[r²SCAN+rVV10] Hf₀.₂₅Zr₀.₇₅O₂ (polar orthorhombic Pca2₁) doped with Al on 12.5% of the cation sublattice and charge-balanced by vacancies on 3.12% of O sites, fully relaxed, single Zr₂₁Hf₇Al₄O₆₂ SQS (remark: a more distorted form of the stress-free polar phase is lower): average effective coordination number of O = 3.1, d_mean(O), bond length = 2.088 angstrom
[hybrid DFT (HSE06)] β-Ga₂O₃, Co-for-Ga substitution (Co_Ga), 6-fold O-coordinated Ga site, mean distance 2.00 Å, total magnetic moment 2 μB for q = 0 and 3 μB for q = -1, metastable configuration for q = 0 (remark: a lower electronic state was found): acceptor ionization energy (0/-) = 2.17 eV, E_CBM - E(0/-) = 2.04 eV
[r²SCAN+rVV10] amorphous ZrSiO4, reaction Si-O + H2 → Si-H + H-O of one molecule with one Si-O bond, at one 1.65 Å bond picked as typical, with the attacked Si bonded to 4 O, and the leaving O to 1 Si and 2 Zr at angles of 98° and 139° to the bond, in the product (remark: a learned potential made the glass; the attacked bond doesn't fully break): r(Si_attacked–O_leaving) = 1.99 angstrom, distance between the attacked Si and the attacking H of the molecule = 1.53 angstrom, distance between the attacking H of the molecule and the transferred H = 1.94 angstrom, leaving O–transferred H separation = 0.99 angstrom
[RPBE//rev-vdW-DF2] Ta(CH3OH)(CH3O)4N adsorbed on N-terminated ε-TaN(10-11) (remark: the same calculation in rev-vdW-DF2 missed its lab check; some starts fell apart, so it may be short-lived): formation energy E_f with respect to solid tantalum and gaseous CH₄, H₂O, NH₃ and H₂ = 1.76 eV
[transition-state theory on rev-vdW-DF2//r²SCAN+rVV10] β-ZrF₄ (100) surface, ligand transfer F* + Ga(NMe2)3 → NMe2* + GaF(NMe2)2, which hands NMe2 to a top Zr atom (originally bonded to 6 F), periodic surface cell, 1.54 nm² in area (remark: r2SCAN+rVV10 missed its lab check on barriers; a lower path may exist; the products lie above the transition state): lg(k/s⁻¹) at 150 °C, reactant already adsorbed = 5.4, lg(k/s⁻¹) at 250 °C, reactant already adsorbed = 6.8, lg(k/s⁻¹) at 350 °C, reactant already adsorbed = 7.8
[PBEsol on HSE06 geometries] alpha-Al₂O₃ (space group R3̄c), F–F complex (F_O–F_O), charge -1, spin 1/2, about C1 symmetry, nucleus: O with 4 Al at 1.84 to 2.07 Å, 2.98 Å from the atom with the most spin (remark: this charge is never the stable one): a_iso(¹⁷O) = -70.4 MHz, ¹⁷O dipolar hyperfine coupling T (A∥ = a_iso + 2T) = -8.33 MHz, oxygen-17 quadrupole coupling constant (QCC) = 2.87 MHz, site spin magnetisation (Voronoi-cell integration) = 0.070 electrons
[HSE06 on r²SCAN+rVV10 geometries] Sr+Ti co-substituted rocksalt AlN (cation-site fractions: 8.33% Sr, 8.33% Ti), fully relaxed, single Al₄₀Sr₄Ti₄N₄₈ SQS (remark: the same calculation in r2SCAN+rVV10 missed its lab check): energy difference from the wurtzite phase, E − E_wurtzite = 377.7 meV per formula unit
[binary-encounter-Bethe (BEB) theory on G0W0 levels//ωB97X-D3(BJ)] gaseous GeBrI3, name: bromotriiodogermane (remark: not checked against measurements): σ_ion (total, electron impact, 70 eV) = 23.5 Å², σ_ion (total, electron impact, 100 eV) = 21.4 Å², σ_ion (total, electron impact, 200 eV) = 15.4 Å², σ_ion (total, electron impact, 500 eV) = 8.38 Å², σ_ion (total, electron impact, 1000 eV) = 4.92 Å²
[RPBE ΔSCF on r²SCAN+rVV10 geometries] adsorbate-free Rh (111) facet, O atom (bonded to H and C, and to Rh of the surface) of intact adsorbed tBuOH, coverage = 1.01/nm2 (remark: its lab check passed, but had no case like this): binding energy of the O 1s photoemission line (zero at the Fermi level, calibrated using one measured line) = 532.57 eV
[r²SCAN with semicore states] non-crystalline In-Ga oxide of metal composition In:Ga = 2:1, O atom (bonded to 4 In at 2.06 to 2.43 Å), melt-quench model no. 4, without defects (remark: such values missed their lab check; a learned potential made the glass): ¹⁷O C_Q = -4.22 MHz
[RPBE-D3//r²SCAN+rVV10] SiHCl3 adsorbed on fluorinated rutile SnO2(110), with 4.7 terminal F and 4.7 bridging F per nm², coverage 0.78 per nm², reacted: split into SiF2Cl2 (with F2 from the surface, unbound) and HCl (unbound), 1 Si-H and 1 Si-Cl bonds opened and 1 Cl-H bond formed (remark: not checked against measurements; electrons probably enter the slab's conduction band, so it's sensitive to the cell and method; depends on the slab's thickness; other products may be lower): reaction energy for chemisorption from the gas, with reaction at the surface (negative = exothermic) = -1.60 eV
[harmonic transition-state theory on optB88-vdW//rev-vdW-DF2] HCOOH* → HCOO* + H* on Ru(0001) precovered with 2.0 CH₂CHCHCH₂/nm², slab area 1.02 × 10⁻¹⁴ cm² per cell (remark: the same calculation in rev-vdW-DF2 missed its lab check on clean surfaces' barriers): lg(k_fwd/s⁻¹) at 200 °C = 13.0, lg(k_fwd/s⁻¹) at 300 °C = 13.1, lg(k_fwd/s⁻¹) at 400 °C = 13.1, log10 of the site-normalized backward rate constant in s⁻¹ at unit coverages, 300 °C = 4.3
[r²SCAN+rVV10] a shorted capacitor of wurtzite Al0.67Sc0.33N (0001) between Pt(111) electrodes, 8 cation planes thick, ordered alloy with zigzag chains of the rarer cation, fcc Pt strained to fit the film, abrupt single-domain model, polarized from bottom to top, with one N moved from the film's outermost layer into the electrode at the top interface, one per 55 Å², neutral cell, planes counted from the interface that the polarization points away from (remark: not checked against measurements): mean Bader charge per cation in cation plane 1 = 2.23 e, mean Bader charge per cation in cation plane 2 = 2.23 e, mean Bader charge per cation in cation plane 3 = 2.23 e, mean Bader charge per cation in cation plane 4 = 2.23 e, mean Bader charge per cation in cation plane 5 = 2.23 e, mean Bader charge per cation in cation plane 6 = 2.23 e
[DFT (r2SCAN)] O_i in low-density a-InGaZnO₄ (ρ = 5.53 g/cm³), charge -1, with O bonded to Zn at 1.93 Å, Zn at 1.99 Å, In at 2.22 Å, In at 2.25 Å (remark: a learned potential made the glass): Bader charge on that O atom = -1.15 e
[r²SCAN+rVV10] a free-standing (210) film of 8 cation layers cut from antipolar orthorhombic (Pbca) ZrO2, indexed on a 10.1 × 5.3 × 5.1 Å cell, with 3 H2O taken up on each face per 74 Å² cell (remark: not checked against measurements; sensitive to the arrangement of H): magnitude of the vacuum potential step across the slab = 0.01 eV, Δ(E_vac − E_VBM) relative to the bare film (bulk VBM, mean of the two faces) = 0.35 eV
[LAK on r²SCAN geometries] amorphous In-Ga-Zn oxide (In:Ga:Zn = 1:2:1), Ga atom (bonded to 4 O at 1.84 to 1.87 Å) (the higher in coupling of 2 such), defect-free, quenched sample 7 (remark: such values missed their lab check; a learned potential made the glass): ⁷¹Ga quadrupole coupling C_Q (eQV_zz/h) = 11.2 MHz